Calculated properties

Compound, Space group, System, Method, Remark, Result
Pb4Sn2STe5, "P3m1, #156", "iodine-on-tellurium substitution (I_{Te}) (site 3 of 5), 1 out of 20", DFT (r2SCAN), -, theoretical widest gap near the Fermi level 0.758 eV; theoretical gap between filled and empty levels 0.000 eV
TiNiSb, F-43m, "Sn substituting for Sb, 1 in 8", DFT (r2SCAN), -, density of states within about 0.4 eV of the Fermi level 1.095 states/eV per atom
LuInI6, "C2, #5", "two-dimensional (2D) nanosheet, 2-layer-thick film", PET-MAD-S 1.6+D3(BJ) (machine-learned potential), -, cleavage energy 0.2 J/m²
La2ScZn3Ga4, C222, "Ag substituting for Zn (4-fold site), 1 in 9", DFT (r2SCAN), -, substitution energy 0.3 eV
ZnCrAlS4, "Imma, #74", "gallium-on-aluminum substitution (Ga_{Al}), 1 out of 4", DFT-PBEsol, -, substitution energy 1.4 eV
Ti2Mo2N3, "I4/mmm, #139", -, hybrid DFT (HSE06), -, theoretical band gap 0.0 eV
Pb7STe6, "P-1, #2", "indium-on-lead substitution (In_{Pb}) (site 4 of 4), 1 out of 14", rev-vdW-DF2, doubtful: it includes the strain energy of another functional's geometry, substitution energy 0.6 eV
CoNi4Si10, C2/m, -, r²SCAN+SOC, -, density of states within about 0.4 eV of the Fermi level 0.199 states/eV per atom
Nb5CrCN5, Pm, "Ti substituting for Nb (site 2 of 5), 1 in 10", hybrid DFT (HSE06), not the ground state, density of states within about 0.4 eV of the Fermi level 0.295 states/eV per atom; spin polarisation near the Fermi level 3.51 %; net spin moment of the cell 5.724 μB; largest spin moment on one atom 2.859 μB
TiVZn4, "P4/mmm, #123", -, DFT-PBEsol, -, density of states within about 0.2 eV of the Fermi level 0.568 states/eV per atom
WAlO4, "Cmmm, #65", "silicon-on-oxygen substitution (Si_{O}) (next to 1 Al and 2 W), 6.25% Si-doped", HISS+SOC, "doubtful: the average over energy may be far from the value at the Fermi level itself, and can even change the other way", density of states within about 0.4 eV of the Fermi level 0.000 states/eV per atom
Fr2Ni3Te4, "Fmmm, #69", "(110) facet, 11.4 Å slab", PET-MAD-S 1.6 (machine-learned potential), -, surface energy 0.5 J/m²
ScHfZr2, "Pnma, #62", "(001) facet, 19.2 Å slab", hybrid DFT (HSE06), -, work function 3.2 eV
ordered Sn0.1875Si0.3125Ge0.5, "I-4, #82", "indium-on-silicon substitution (In_{Si}) (site 2 of 3), 1 out of 10", DFT (r2SCAN), -, lattice constant a 5.766 Å; lattice constant c 23.32 Å; mean distance from the doped site to its 4 nearest neighbours 2.605 Å; change in volume per atom 1.942 %
CuGaCl2I2, "P1, #1", "tellurium-on-chlorine substitution (Te_{Cl}) (site 1 of 2), 1 out of 12", PET-OMat-S (machine-learned potential), -, substitution energy 2.1 eV
HfMoO4, "Cmmm, #65", -, DFT (r2SCAN), -, lattice constant a 6.700 Å; lattice constant b 6.714 Å; lattice constant c 3.210 Å